DFT results

According to r2SCAN-D4/SMD//B3LYP-D4, the aqueous cleavage of the Si-O bond of Si(OH)F2-OSiH3 (a cluster model of SiO2) by HF2⁻ (6 further explicit waters, etchant at 1 mol/L, associative path) (remark: this method missed its lab check; in ωB97M-V/SMD it lies below a neighboring minimum, so is no barrier from that side) has a ΔG‡ for H transfer via TS3 measured from the separated reactants at 25 °C of -10.3 kJ/mol.
According to LC-ωPBE-D3(BJ)/SMD//B3LYP-D4, the OH⁻-induced splitting of the Si–N bond of the water-solvated silicon nitride cluster Si(NH₂)₃-NH₂ (3 further explicit waters, etchant at 1 mol/L, associative path) (remark: this method missed its lab check; in ωB97M-V/SMD it lies below a neighboring minimum, so is no barrier from that side) has a free energy of the third transition state (Si-N bond breaking with hydrogen transfer) with respect to the isolated reactants at 25 °C of 35.0 kJ/mol.
At the PBE0-D3(BJ)/SMD//B3LYP-D4 level, water attack on the SiN_x model cluster Si(NH₂)₃-NHSiH₃ in the aqueous phase with rupture of the Si–N bond (3 further explicit waters, in pure water, associative path) (remark: this method missed its lab check; in ωB97M-V/SMD it lies below a neighboring minimum, so is no barrier from that side) shows a ΔG‡ for H transfer via TS3 measured from the separated reactants at 25 °C of 24.6 kJ/mol.
According to LC-ωPBE-D3(BJ)/SMD//B3LYP-D4, H₃PO₄-mediated Si–O bond hydrolysis in Si(OSiH₃)(OH)F–OSiH₃ (SiO₂ cluster model) in water (3 further explicit waters, etchant at 1 mol/L, associative path) (remark: this method missed its lab check; in ωB97M-V/SMD it lies below a neighboring minimum, so is no barrier from that side) has a ΔG‡ for H transfer via TS3 measured from the separated reactants at 25 °C of 49.8 kJ/mol and a G_rel of the 4th TS (Si–O bond-breaking step, 25 °C, separated reactants as reference) of 56.3 kJ/mol.
According to LC-ωPBE-D3(BJ)/SMD//B3LYP-D4, aqueous Si–N cleavage of the Si(NH₂)₂F-NH₂ cluster model of SiN_x with water as the reactant and H₃PO₄ as the promoter (3 further explicit waters, etchant at 1 mol/L, associative path) (remark: this method missed its lab check) has a free energy of the third transition state (2 hydrogen transfers) relative to the isolated reactants at 25 °C of -42.9 kJ/mol, a free energy of the adduct INT4 relative to the isolated reactants at 25 °C of -51.1 kJ/mol, a Gibbs energy of the fourth transition state relative to the separated reactants (Si-O forms and H transfer, 25 °C) of -25.9 kJ/mol, a Gibbs free energy at 25 °C of adduct intermediate Int5 referenced to the infinitely separated reactants of -112.1 kJ/mol, a ΔG(TS5, Si-N breaking) at 25 °C relative to separated reactants of -64.7 kJ/mol and a ΔG of the product complex vs. separated reactants (25 °C) of -113.6 kJ/mol.
According to ωB97M-V/SMD//B3LYP-D4, the aqueous cleavage of the Si-N bond of Si(NH2)F2-NHSiH3 (a cluster model of silicon nitride) by water (3 further explicit waters, in pure water, associative path) (remark: this method missed its lab check; in ωB97M-V/SMD it lies below a neighboring minimum, so is no barrier from that side) has a free energy of the third transition state (2 hydrogen transfers) relative to the isolated reactants at 25 °C of 32.2 kJ/mol.
According to ωB97M-V/SMD//B3LYP-D4, Si–O bond cleavage in Si(OH)₂F-OSi(OH)₃ (SiO₂ cluster model) by two HF molecules in aqueous solution (3 further explicit waters, etchant at 1 mol/L, its parts already together, associative path) (remark: this method missed its lab check; in ωB97M-V/SMD it lies below a neighboring minimum, so is no barrier from that side) has a Gibbs energy ΔG of the Si–O bond-breaking transition state TS3 at 25 °C referenced to infinitely separated reactants of 38.1 kJ/mol.
At the PBE0-D3(BJ)/SMD//B3LYP-D4 level, H₃PO₄-mediated Si–O bond hydrolysis in Si(OH)F₂–OSi(OH)₃ (SiO₂ cluster model) in water (3 further explicit waters, etchant at 1 mol/L, associative path) (remark: this method missed its lab check; in ωB97M-V/SMD it lies below a neighboring minimum, so is no barrier from that side) shows a ΔG‡ for H transfer via TS3 measured from the separated reactants at 25 °C of 36.8 kJ/mol.
According to ωB97M-V/SMD//B3LYP-D4, the aqueous cleavage of the Si-H bond of SiH(SiH3)2-H (a cluster model of silicon) by OH⁻ (3 further explicit waters, etchant at 1 mol/L, associative path) (remark: this method missed its lab check; in ωB97M-V/SMD it lies below a neighboring minimum, so is no barrier from that side) has a ΔG‡ for H transfer via TS3 measured from the separated reactants at 25 °C of 56.2 kJ/mol.
According to ωB97M-V/SMD//B3LYP-D4, the aqueous cleavage of the Si-O bond of SiF2-O in the ring SiF2O(SiH2O)3 (a cluster model of SiO2) by HF (3 further explicit waters, etchant at 1 mol/L, associative path) (remark: this method missed its lab check; in ωB97M-V/SMD it lies below a neighboring minimum, so is no barrier from that side) has a ΔG‡ for H transfer via TS3 measured from the separated reactants at 25 °C of 26.7 kJ/mol.
According to r2SCAN-D4/SMD//B3LYP-D4, the aqueous reaction Si(NHSiH₃)₂(OH)-NHSiH₃ + H₃PO₄ + H₃O⁺ (Si–N cleavage, silicon nitride cluster model) (3 further explicit waters, etchant at 1 mol/L, its parts already together, associative path) (remark: this method missed its lab check) has a Gibbs energy ΔG of the Si–N bond-breaking transition state TS3 at 25 °C referenced to infinitely separated reactants of 3.1 kJ/mol and a ΔG of the product complex vs. separated reactants (25 °C) of -41.6 kJ/mol.
According to ωB97M-V/SMD//B3LYP-D4, the aqueous InCl₂(H₂O)-SbH₂ + HCl reaction (In–Sb cleavage, InSb cluster model) (3 further explicit waters, etchant at 1 mol/L, its parts already together, a path on which the metal first binds the new group) (remark: this method missed its lab check; in ωB97M-V/SMD it lies below a neighboring minimum, so is no barrier from that side; includes the metal's uptake of water; the metal may hold too few waters) has a Gibbs energy ΔG of the In–Sb bond-breaking transition state TS3 at 25 °C referenced to infinitely separated reactants of 9.5 kJ/mol.
At the ωB97M-V/SMD//B3LYP-D4 level, the aqueous cleavage of the B-N bond of B(OH)2-NHBH2 (a cluster model of boron nitride) by acid hydrolysis with H3O⁺ (3 further explicit waters, etchant at 1 mol/L, associative path) (remark: this method missed its lab check; in ωB97M-V/SMD it lies below a neighboring minimum, so is no barrier from that side; probably too high, as the hydronium must stay beside the bond) shows a free energy of the third transition state (B-N bond breaking with hydrogen transfer) with respect to the isolated reactants at 25 °C of 70.2 kJ/mol.
At the LC-ωPBE-D3(BJ)/SMD//B3LYP-D4 level, the SiH₂(OH)-Si(SiH₃)₂GeH₃ + HF reaction in water (Si-Si cleavage, SiGe cluster model) (3 further explicit waters, etchant at 1 mol/L, associative path) (remark: this method missed its lab check; in ωB97M-V/SMD it lies below a neighboring minimum, so is no barrier from that side) shows a ΔG‡ for H transfer via TS3 measured from the separated reactants at 25 °C of 62.8 kJ/mol.
According to PBE0-D3(BJ)/SMD//B3LYP-D4, HF₂⁻ attack on a Ga(OH)₂(H₂O)-AsH₂ cluster representing GaAs with Ga–As bond rupture in aqueous medium (3 further explicit waters, etchant at 1 mol/L, a path on which the metal first binds the new group) (remark: this method missed its lab check; in ωB97M-V/SMD it lies below a neighboring minimum, so is no barrier from that side; the vibrations don't confirm a saddle; includes the metal's uptake of water; the metal may hold too few waters) has a Gibbs energy ΔG of the Ga–As bond-breaking transition state TS3 at 25 °C referenced to infinitely separated reactants of 15.9 kJ/mol.
At the r2SCAN-D4/SMD//B3LYP-D4 level, the aqueous oxidation of the Ge-Si bond of Ge(OH)2F-SiH3 (a cluster model of SiGe) by H2O2 (3 further explicit waters, etchant at 1 mol/L, multistep oxidation) (remark: this method missed its lab check; in ωB97M-V/SMD it lies below a neighboring minimum, so is no barrier from that side) shows a ΔG‡ for H transfer via TS3 measured from the separated reactants at 25 °C of -28.6 kJ/mol.
At the r2SCAN-D4/SMD//B3LYP-D4 level, the aqueous cleavage of the Si-C bond of Si(OH)3-CH2SiH3 (a cluster model of SiC or SiCO) by acid hydrolysis with H3O⁺ (3 further explicit waters, etchant at 1 mol/L, dissociative path) (remark: this method missed its lab check; in ωB97M-V/SMD it lies below a neighboring minimum, so is no barrier from that side; probably too high, as the hydronium must stay beside the bond) shows a ΔG‡ for H transfer via TS3 measured from the separated reactants at 25 °C of 111.8 kJ/mol.
At the LC-ωPBE-D3(BJ)/SMD//B3LYP-D4 level, the bond-breaking attack of two HF on the Si–Si bond of the Si model cluster Si(SiH₃)₂(OH)-SiH₃ in water (3 further explicit waters, etchant at 1 mol/L, its parts already together, associative path) (remark: this method missed its lab check; in ωB97M-V/SMD it lies below a neighboring minimum, so is no barrier from that side) shows a free energy of the third transition state (2 hydrogen transfers) relative to the isolated reactants at 25 °C of 102.3 kJ/mol.
According to LC-ωPBE-D3(BJ)/SMD//B3LYP-D4, aqueous Si–N cleavage of the Si(NHSiH₃)₂F-NHSiH₃ cluster model of SiN_x with water as the reactant and HF as the promoter (3 further explicit waters, etchant at 1 mol/L, associative path) (remark: this method missed its lab check) has a Gibbs energy ΔG of the Si–N bond-breaking transition state TS3 at 25 °C referenced to infinitely separated reactants of 35.6 kJ/mol and a ΔG of the product complex vs. separated reactants (25 °C) of -11.4 kJ/mol.
At the ωB97M-V/C-PCM//B3LYP-D4 level, the aqueous Ga(OH)₂(H₂O)-PH₂ + HF reaction (Ga–P cleavage, GaP cluster model) (3 further explicit waters, etchant at 1 mol/L, a path on which the metal first binds the new group) (remark: this method missed its lab check; in ωB97M-V/SMD it lies below a neighboring minimum, so is no barrier from that side; includes the metal's uptake of water; the metal may hold too few waters) shows a Gibbs energy ΔG of the Ga–P bond-breaking transition state TS3 at 25 °C referenced to infinitely separated reactants of -33.0 kJ/mol.
According to ωB97M-V/C-PCM//B3LYP-D4, Ga-P cleavage by aqueous acetic acid in a Ga(OH)₂(H₂O)-PH₂ cluster representing GaP (3 further explicit waters, etchant at 1 mol/L, a path on which the metal first binds the new group) (remark: this method missed its lab check; in ωB97M-V/SMD it lies below a neighboring minimum, so is no barrier from that side; includes the metal's uptake of water; the metal may hold too few waters) has a Gibbs energy ΔG of the Ga–P bond-breaking transition state TS3 at 25 °C referenced to infinitely separated reactants of -12.8 kJ/mol.